Computed values

- the reaction IrCp(CO)2* → Ir(cyclo[CCHCHCHCH])(CO)2* + H* on Ir(111) precovered with 3.7 NH per nm², 1.61 nm² cell: rev-vdW-DF2 (remark: the layer has a lower arrangement that the search missed; the layer rearranges into a higher form than its reference, and a lower one may exist; the search may have missed a lower arrangement of the layer) C-H bond length in the transition state (breaking bond) 1.46 angstrom, ν_imag of the transition state (magnitude, slab frozen) 719 cm^-1, net charge on the adsorbate at the saddle point (Bader partitioning) -0.35 e, ZPE correction to Ea,fwd -0.14 eV